DFT results

At the r2SCAN+rVV10 level, tetragonal Y₂PtN₂ (space group I4/mmm) shows a bulk modulus B0 of 169 GPa.
At the r2SCAN level, cubic TcSi (space group Pm3̄m) shows a bulk modulus B0 of 268 GPa.